Relaxed structures from a DFT study of Hacac adsorbed on Co/Si-terminated CoSi2(110)

They can include metastable forms and reference structures, such as a clean host or a free molecule. Learned potentials proposed many of the starting structures, and made any amorphous part.

A slab (C5Co30H8O2Si60), relaxed in rev-vdW-DF2 with the first 54 atoms held:
105
Lattice="11.3475 0 0 -3.7825 10.6985 0 0 0 25" pbc="T T F"
Co 0 0 6
Si 6.935 0.446 6
Si 9.456 1.337 6
Co 5.043 1.783 6
Si 0.63 2.229 6
Si 3.152 3.12 6
Co -1.261 3.566 6
Si 5.674 4.012 6
Si 8.195 4.904 6
Co 3.783 5.349 6
Si -0.63 5.795 6
Si 1.891 6.687 6
Co -2.522 7.132 6
Si 4.413 7.578 6
Si 6.935 8.47 6
Co 2.522 8.915 6
Si -1.891 9.361 6
Si 0.63 10.253 6
Si 1.261 0.446 7.891
Co 8.195 0.892 7.891
Si 3.783 1.337 7.891
Si 6.304 2.229 7.891
Co 1.891 2.675 7.891
Si 8.826 3.12 7.891
Si 0 4.012 7.891
Co 6.935 4.458 7.891
Si 2.522 4.904 7.891
Si 5.043 5.795 7.891
Co 0.63 6.241 7.891
Si 7.565 6.687 7.891
Si -1.261 7.578 7.891
Co 5.674 8.024 7.891
Si 1.261 8.47 7.891
Si 3.782 9.361 7.891
Co -0.63 9.807 7.891
Si 6.304 10.253 7.891
Co 0 0 9.783
Si 6.935 0.446 9.783
Si 9.456 1.337 9.783
Co 5.043 1.783 9.783
Si 0.63 2.229 9.783
Si 3.152 3.12 9.783
Co -1.261 3.566 9.783
Si 5.674 4.012 9.783
Si 8.195 4.904 9.783
Co 3.783 5.349 9.783
Si -0.63 5.795 9.783
Si 1.891 6.687 9.783
Co -2.522 7.132 9.783
Si 4.413 7.578 9.783
Si 6.935 8.47 9.783
Co 2.522 8.915 9.783
Si -1.891 9.361 9.783
Si 0.63 10.253 9.783
Si 7.479 6.673 11.53
Co 8.173 0.897 11.623
Co 1.874 2.659 11.599
Co 6.974 4.46 11.615
Si 1.243 0.446 11.716
Si 3.764 1.363 11.675
Si 6.315 2.251 11.667
Si 8.84 3.109 11.691
Si 0.003 3.98 11.695
Si 2.531 4.859 11.681
Si 5.056 5.769 11.674
Si -1.273 7.579 11.7
Co 5.649 8.014 11.66
Si 1.284 8.472 11.745
Si 3.793 9.379 11.656
Co -0.619 9.809 11.748
Si 6.282 10.248 11.686
Co 0.638 6.234 11.76
Co 8.551 7.031 13.365
Co 5.014 2.019 13.507
Co 10.101 3.479 13.549
Co 3.918 5.134 13.525
Si -0.807 5.77 13.472
Si 2.069 6.613 13.515
Si -2.011 9.247 13.509
Si 0.737 10.423 13.507
Co 11.272 0.029 13.557
Si 6.895 0.531 13.577
Si 9.331 1.287 13.57
Si 0.673 2.219 13.567
Si 2.964 3.041 13.612
Si 5.947 4.1 13.65
Si 4.419 7.457 13.575
Si 6.851 8.537 13.635
Co 2.594 8.936 13.583
Si 8.232 4.786 13.665
O -1.123 8.953 14.992
O -0.286 6.604 15.069
H -0.821 7.507 15.135
C 1.154 6.997 15.194
C 1.346 8.516 15.172
C 0.202 9.55 15.163
H 2.073 8.793 15.954
H 3.181 0.508 16.287
H 1.578 5.22 16.343
C 1.703 6.31 16.427
C 0.171 10.431 16.399
H 4.924 0.232 16.542
H 2.779 6.523 16.525
H 1.188 6.667 17.334
H -0.053 9.828 17.294

A slab (C5Co30H8O2Si60), relaxed in rev-vdW-DF2 with the first 54 atoms held:
105
Lattice="11.3475 0 0 -3.7825 10.6985 0 0 0 25" pbc="T T F"
Co 0 0 6
Si 6.935 0.446 6
Si 9.456 1.337 6
Co 5.043 1.783 6
Si 0.63 2.229 6
Si 3.152 3.12 6
Co -1.261 3.566 6
Si 5.674 4.012 6
Si 8.195 4.904 6
Co 3.783 5.349 6
Si -0.63 5.795 6
Si 1.891 6.687 6
Co -2.522 7.132 6
Si 4.413 7.578 6
Si 6.935 8.47 6
Co 2.522 8.915 6
Si -1.891 9.361 6
Si 0.63 10.253 6
Si 1.261 0.446 7.891
Co 8.195 0.892 7.891
Si 3.783 1.337 7.891
Si 6.304 2.229 7.891
Co 1.891 2.675 7.891
Si 8.826 3.12 7.891
Si 0 4.012 7.891
Co 6.935 4.458 7.891
Si 2.522 4.904 7.891
Si 5.043 5.795 7.891
Co 0.63 6.241 7.891
Si 7.565 6.687 7.891
Si -1.261 7.578 7.891
Co 5.674 8.024 7.891
Si 1.261 8.47 7.891
Si 3.782 9.361 7.891
Co -0.63 9.807 7.891
Si 6.304 10.253 7.891
Co 0 0 9.783
Si 6.935 0.446 9.783
Si 9.456 1.337 9.783
Co 5.043 1.783 9.783
Si 0.63 2.229 9.783
Si 3.152 3.12 9.783
Co -1.261 3.566 9.783
Si 5.674 4.012 9.783
Si 8.195 4.904 9.783
Co 3.783 5.349 9.783
Si -0.63 5.795 9.783
Si 1.891 6.687 9.783
Co -2.522 7.132 9.783
Si 4.413 7.578 9.783
Si 6.935 8.47 9.783
Co 2.522 8.915 9.783
Si -1.891 9.361 9.783
Si 0.63 10.253 9.783
Co 8.215 0.891 11.634
Si 6.337 2.222 11.635
Co 6.9 4.458 11.594
Co 0.664 6.246 11.592
Si 7.537 6.666 11.648
Co 5.703 8.057 11.624
Si 1.252 0.428 11.728
Si 3.78 1.322 11.695
Co 1.865 2.672 11.729
Si 8.797 3.134 11.675
Si -0.028 4.064 11.663
Si 2.537 4.932 11.696
Si 5.032 5.835 11.687
Si -1.235 7.526 11.667
Si 1.284 8.475 11.72
Si 3.8 9.373 11.691
Co -0.649 9.782 11.757
Si 6.344 10.276 11.755
Si 0.398 2.297 13.407
Si 3.284 3.216 13.445
Co 5.136 1.867 13.465
Co 9.975 3.74 13.541
Co 8.832 6.839 13.477
Si -2.005 9.104 13.479
Si 6.959 0.449 13.596
Si 9.382 1.402 13.592
Si 5.653 4.101 13.588
Co 3.779 5.459 13.557
Si -0.446 5.847 13.578
Si 1.841 6.714 13.561
Si 4.554 7.654 13.595
Si 6.96 8.356 13.583
Co 2.592 8.912 13.555
Si 0.672 10.345 13.579
Co 0.016 0.062 13.662
Si 7.92 4.765 13.666
O -0.211 10.425 15.066
C -1.401 9.603 15.25
C -2.623 10.424 15.642
H 3.035 1.206 15.701
H -0.242 7.906 15.923
H -3.46 9.824 16.014
C 1.195 1.031 16.119
O 2.305 1.777 16.085
C -1.091 8.515 16.265
H -0.127 2.699 16.406
H -1.958 7.851 16.405
H 10.483 1.103 16.737
C 0.056 1.694 16.817
H -0.835 8.973 17.235
H 0.323 1.82 17.879

A slab (C5Co30H8O2Si60), relaxed in rev-vdW-DF2 with the first 54 atoms held:
105
Lattice="11.3475 0 0 -3.7825 10.6985 0 0 0 25" pbc="T T F"
Co 0 0 6
Si 6.935 0.446 6
Si 9.456 1.337 6
Co 5.043 1.783 6
Si 0.63 2.229 6
Si 3.152 3.12 6
Co -1.261 3.566 6
Si 5.674 4.012 6
Si 8.195 4.904 6
Co 3.783 5.349 6
Si -0.63 5.795 6
Si 1.891 6.687 6
Co -2.522 7.132 6
Si 4.413 7.578 6
Si 6.935 8.47 6
Co 2.522 8.915 6
Si -1.891 9.361 6
Si 0.63 10.253 6
Si 1.261 0.446 7.891
Co 8.195 0.892 7.891
Si 3.783 1.337 7.891
Si 6.304 2.229 7.891
Co 1.891 2.675 7.891
Si 8.826 3.12 7.891
Si 0 4.012 7.891
Co 6.935 4.458 7.891
Si 2.522 4.904 7.891
Si 5.043 5.795 7.891
Co 0.63 6.241 7.891
Si 7.565 6.687 7.891
Si -1.261 7.578 7.891
Co 5.674 8.024 7.891
Si 1.261 8.47 7.891
Si 3.782 9.361 7.891
Co -0.63 9.807 7.891
Si 6.304 10.253 7.891
Co 0 0 9.783
Si 6.935 0.446 9.783
Si 9.456 1.337 9.783
Co 5.043 1.783 9.783
Si 0.63 2.229 9.783
Si 3.152 3.12 9.783
Co -1.261 3.566 9.783
Si 5.674 4.012 9.783
Si 8.195 4.904 9.783
Co 3.783 5.349 9.783
Si -0.63 5.795 9.783
Si 1.891 6.687 9.783
Co -2.522 7.132 9.783
Si 4.413 7.578 9.783
Si 6.935 8.47 9.783
Co 2.522 8.915 9.783
Si -1.891 9.361 9.783
Si 0.63 10.253 9.783
Co 8.17 0.893 11.614
Co 6.916 4.467 11.611
Co 0.601 6.221 11.598
Co 5.714 8.016 11.601
Si 3.836 9.347 11.641
Si 6.27 10.255 11.629
Si 1.274 0.45 11.679
Si 6.298 2.24 11.712
Si 8.792 3.124 11.689
Si -0.032 4.02 11.69
Si 2.503 4.944 11.677
Si 5.055 5.816 11.663
Si 7.592 6.684 11.7
Si -1.257 7.581 11.683
Si 1.283 8.402 11.67
Si 3.851 1.357 11.803
Co 1.937 2.692 11.763
Co -0.584 9.825 11.77
Si 0.419 2.205 13.378
Co 11.209 0.025 13.466
Si 3.257 3.243 13.536
Co 3.756 5.554 13.519
Co -2.495 7.151 13.545
Co 2.729 8.648 13.48
Si -2.01 9.43 13.522
Si 0.918 10.127 13.471
Si 7.041 0.282 13.569
Si 9.333 1.372 13.592
Co 9.993 3.604 13.557
Si 5.672 4.138 13.559
Si 8.084 4.923 13.575
Si -0.622 5.811 13.554
Si 1.706 6.58 13.604
Si 6.96 8.473 13.594
Co 5.211 1.823 13.7
Si 4.754 7.626 13.693
H 2.267 0.712 15.022
O 2.862 2.509 15.081
O -1.284 10.441 15.126
C 0.191 10.315 15.26
C 4.647 0.922 15.592
C 4.16 2.232 15.574
H -0.037 8.288 15.965
H 5.548 0.785 16.197
H 4.547 4.279 16.163
C 0.449 9.225 16.277
H 1.53 9.033 16.355
C 4.659 3.257 16.554
H 5.714 3.088 16.809
H 0.063 9.521 17.267
H 4.051 3.181 17.472

A slab (C5Co30H8O2Si60), relaxed in rev-vdW-DF2 with the first 54 atoms held:
105
Lattice="11.3475 0 0 -3.7825 10.6985 0 0 0 25" pbc="T T F"
Co 0 0 6
Si 6.935 0.446 6
Si 9.456 1.337 6
Co 5.043 1.783 6
Si 0.63 2.229 6
Si 3.152 3.12 6
Co -1.261 3.566 6
Si 5.674 4.012 6
Si 8.195 4.904 6
Co 3.783 5.349 6
Si -0.63 5.795 6
Si 1.891 6.687 6
Co -2.522 7.132 6
Si 4.413 7.578 6
Si 6.935 8.47 6
Co 2.522 8.915 6
Si -1.891 9.361 6
Si 0.63 10.253 6
Si 1.261 0.446 7.891
Co 8.195 0.892 7.891
Si 3.783 1.337 7.891
Si 6.304 2.229 7.891
Co 1.891 2.675 7.891
Si 8.826 3.12 7.891
Si 0 4.012 7.891
Co 6.935 4.458 7.891
Si 2.522 4.904 7.891
Si 5.043 5.795 7.891
Co 0.63 6.241 7.891
Si 7.565 6.687 7.891
Si -1.261 7.578 7.891
Co 5.674 8.024 7.891
Si 1.261 8.47 7.891
Si 3.782 9.361 7.891
Co -0.63 9.807 7.891
Si 6.304 10.253 7.891
Co 0 0 9.783
Si 6.935 0.446 9.783
Si 9.456 1.337 9.783
Co 5.043 1.783 9.783
Si 0.63 2.229 9.783
Si 3.152 3.12 9.783
Co -1.261 3.566 9.783
Si 5.674 4.012 9.783
Si 8.195 4.904 9.783
Co 3.783 5.349 9.783
Si -0.63 5.795 9.783
Si 1.891 6.687 9.783
Co -2.522 7.132 9.783
Si 4.413 7.578 9.783
Si 6.935 8.47 9.783
Co 2.522 8.915 9.783
Si -1.891 9.361 9.783
Si 0.63 10.253 9.783
Co 8.17 0.897 11.629
Co 1.89 2.663 11.602
Co 6.949 4.458 11.598
Co -0.629 9.829 11.621
Si 1.246 0.446 11.698
Si 3.794 1.36 11.694
Si 6.28 2.233 11.694
Si 8.83 3.115 11.69
Si 0.002 3.97 11.679
Si 2.578 4.851 11.742
Si 5.043 5.75 11.737
Co 0.663 6.225 11.715
Si 7.578 6.669 11.681
Si -1.247 7.607 11.667
Co 5.652 8.019 11.741
Si 1.256 8.495 11.695
Si 3.743 9.392 11.703
Si 6.287 10.28 11.676
Si -0.746 5.706 13.401
Si 7.084 8.538 13.412
Si 5.825 4.016 13.54
Si 1.961 6.646 13.496
Co -2.491 7.136 13.529
Si 4.346 7.54 13.477
Si 0.581 10.332 13.544
Co 11.33 0.04 13.558
Si 6.907 0.497 13.563
Si 9.377 1.281 13.554
Co 5.013 1.863 13.582
Si 0.689 2.264 13.567
Si 3.022 3.032 13.582
Co 10.083 3.507 13.553
Si 8.173 4.875 13.572
Co 2.478 8.953 13.571
Si -1.843 9.39 13.571
Co 3.852 5.196 13.734
O 4.862 7.472 15.138
C 1.992 6.789 15.44
C 4.519 6.156 15.545
O 2.342 8.222 15.648
C 3.149 5.832 15.658
H 3.298 8.257 15.888
H 6.555 5.603 16.007
H -0.028 7.165 16.096
H 2.905 4.943 16.247
H 0.463 5.448 16.162
C 0.805 6.483 16.321
C 5.554 5.563 16.456
H 5.315 4.521 16.707
H 5.576 6.157 17.387
H 1.084 6.603 17.382
